Computed values

LAK on r2SCAN geometries gives an O atom (bonded to 1 In and 4 Zn; 3.35 Å from the defect) at two interstitial H from a split H2 (charge 0; as one H on metal and a hydroxyl; the metals nearest to either H are Zn at 1.6 Å, Zn at 2.3 Å, Zn at 2.4 Å, Zn at 2.4 Å and Zn at 2.6 Å) in amorphous InZnO_x (In/Zn = 1/3) (remark: such values missed their lab check; a learned potential made the glass) a ¹⁷O quadrupolar coupling constant C_Q of -0.76 MHz.

r2SCAN meta-GGA gives Sn-substituted GaP (F-43m, 3.12% Sn occupancy on the Ga site, 7.7×10²⁰ cm⁻³) (periodic arrangement of neutral dopant atoms, cell size and shape as in the undoped r2SCAN bulk) (remark: not checked against measurements) a spin-orbit-induced change in the band-filling energy EF − Ec of the undoped host at equivalent rigid-band electron doping of 0.000 eV.

r2SCAN on r2SCAN+rVV10 geometries gives a surface Hf atom (bonded to 4 O and 2 F, and to Cl of the adsorbate; 3.3 Å below the adsorbate-free surface's top heavy atom) beside reacted SiCl4 (split into Cl3Si (on O) and Cl (on Hf)) on amorphous HfO2 surface at a coverage of 6.7 F atoms per nm² (adsorption density 0.84 nm⁻²) (remark: one small patch, and a learned potential made the glass; the surface is metastable, as it has a lower form; other products may be lower) a Bader atomic charge q(Hf) in the electronic ground state of 2.67 e and a Bader charge of Hf with the core hole (hole charge included) of 2.81 e.

r2SCAN+rVV10 gives a surface O atom (bonded to Si, and to Ta of the adsorbate; level with the adsorbate-free surface's top heavy atom) beside the adsorbed product of the step O-Ta(NMe2)4* + H → O-Ta(NMe2)3* + HNMe2 (earlier: Ta(NMe2)5 binds at O-H and loses NMe2 as HNMe2) on hydroxylated α-cristobalite SiO2(101) (single silanols, 4.9 OH/nm²) (adsorption density 0.61 nm⁻²) (remark: the product may have lower forms) a length of the O–Si bond of 1.60 Å and a d(O–Ta_ads) of 1.93 Å.

r2SCAN+rVV10 gives the etch step *NbF3 + *F → NbF4(g) (the Nb is an adatom, and takes F from the terrace) on F-covered Nb(110) (0.8 F atoms per nm² on the terrace) (lateral cell area of 1.23 nm²) (remark: not checked against measurements; the open-shell product is less sure) an E_des of the gaseous product of 3.81 eV.

DFT-LDA predicts that an antiparallel bilayer of CdI2-type ZnBr2 on ZrSe2 in AbC AcB stacking (sites lettered from the bottom, anions in capitals, strained to a common lattice) (remark: not checked against measurements) has a vdW gap d_vdW (atomic plane to atomic plane) of 2.995 Å, an electrostatic potential of the top vacuum region relative to the bottom one of 197.4 mV, an interlayer shear mode frequency in the rigid-layer approximation of 16.5 cm^-1 and a wavenumber of the rigid-layer breathing mode of 32.5 cm^-1.

HISS predicts that N_O in low-density a-InGaZnO4 (4.75 g/cm³) (O site with Ga–O = 1.84 Å and In–O = 2.04, 2.11 Å before defect formation) (remark: a learned potential made the glass; not checked against measurements, and a related check on crystals missed; a single hole may be bound too weakly; one site in one model) has an effective correlation energy U_eff of -0.37 eV.

TASK on r2SCAN geometries gives the F-43m phase of AlSb with O-for-Sb substitution at 6.25% of the Sb positions (doping level 1.1×10²¹ cm⁻³) (neutral dopant array, unrelaxed cell (undoped r2SCAN+rVV10 lattice), site symmetry 3m, SOC off) (remark: not checked against measurements) a computed mean height above the valence band edge of the minority-spin impurity band in the forbidden gap of 1.66 eV, a computed lower edge of the minority-spin impurity band in the gap relative to the VBM of 1.15 eV, a computed in-gap IB maximum, E_max − Ev (minority spin) of 1.84 eV, an occupied fraction of the minority-spin impurity band in the gap of 0.0 %, an O contribution to the minority-spin impurity band in the band gap of 8 % and a fraction of the minority-spin in-gap impurity band localized on the nearest neighbors of O of 26 %.

harmonic transition-state theory on RPBE//rev-vdW-DF2 predicts that the reaction AlH(Me-amd)* → AlH* + Me-amd* on Al-terminated Ni2Al3(10-11) (Me-amd: N,N'-dimethylacetamidinate) has a log₁₀ of the forward rate constant kf (s⁻¹) at 200 °C of 8.4, a log₁₀ of the forward rate constant kf (s⁻¹) at 300 °C of 9.4, a log₁₀ of the forward rate constant kf (s⁻¹) at 400 °C of 10.2 and a log10 of the reverse rate constant in s⁻¹ at 300 °C, per site at unit coverages of 3.4.

r2SCAN meta-GGA gives vacancy-assisted Zn migration in W (tungsten) (Pm-3n, no. 223) (replacing tungsten, with a tungsten-site vacancy as its partner) a net atomic charge of Zn from Bader analysis, lowest-energy state of -0.30 e, a μ(Zn) in the lowest-energy state of 0 μ_B, a ΔV_rel (ground state) of -9.4 Å³ and a d_min(Zn-W) in the lowest-energy configuration of 2.75 Å.

binary-encounter-Bethe (BEB) theory on G0W0 levels//ωB97X-D3(BJ) predicts that gaseous BH(OH) (name: hydrido(hydroxo)boron) (remark: not checked against measurements) has a total EI cross section (70 eV) of 4.33 Å², a total EI cross section (100 eV) of 4.26 Å², a total EI cross section (200 eV) of 3.46 Å², a total EI cross section (500 eV) of 2.07 Å² and a total EI cross section (1000 eV) of 1.27 Å².

DFT (PBEsol) predicts that cation-deficient wurtzite Zn0.67Mg0.33O with 4.17% of cation sites vacant to compensate Sc on 8.33% of cation sites (unstressed single-domain crystal, disorder represented by a single Zn26Mg16Sc4O48 quasirandom cell) (remark: not checked against measurements; functionals disagree widely) has a piezoelectric tensor component e33 of 2.10 C/m2.

r2SCAN+rVV10 predicts that the Mo_i defect in CdTe (cadmium telluride) has a Bader charge of the Mo atom in charge state +3 of 0.96 e, a Bader charge of the Mo atom in charge state +2 of 0.80 e and a Bader charge of the Mo atom in charge state +1 of 0.52 e.

r2SCAN+rVV10 predicts that vacancy-compensated In-doped Pca2₁ HfO2, In on 6.25% of cation sites and vacancies on 1.56% of O sites (polar-phase (111) in-plane lattice, ε∥ = 0%, this phase in its lowest-energy epitaxial orientation, single quasirandom Hf30In2O63 supercell) has a V per cation of 33.31 Å³ and a (σxx + σyy)/2 with z along the plane normal, tensile positive of 0.2 GPa.

ωB97X-D3(BJ) predicts that the silyl-transfer reaction MoO2I2 + SiH2Cl2 → MoO2(SiHCl2)I + HI in the gas phase (remark: a species has a lower, rearranged form) has a molar reaction entropy ΔrS at T = 298 K and p = 1 bar of -8.8 J/(mol K) and a vibrational zero-point term in ΔrH of -8.7 kJ mol⁻¹.

HSE06 hybrid DFT gives an N vacancy near the interface of Al2O3 on Al0.25Ga0.75N(0001) (6.1 Å into the Al0.25Ga0.75N from interface 2, the N face, (000-1), of Al0.25Ga0.75N against Al2O3, at a site bonded to 4 Ga) (remark: one site in one model; this method missed its lab check) an isotropic Ga-69 hyperfine coupling constant of the atom with the largest spin density, charge state +2 of 162.8 MHz.